At the DFT-r2SCAN level, niobium at the lithium position in ferroelectric LiO3Ta (R3c, No. 161) shows a Bader charge of the Nb atom (defect charge +4) of 2.88 e, a Bader charge of the Nb atom (defect charge +3) of 2.53 e, a Bader charge of the Nb atom (defect charge -1) of 1.54 e and a Bader charge of the Nb atom (defect charge -2) of 1.35 e.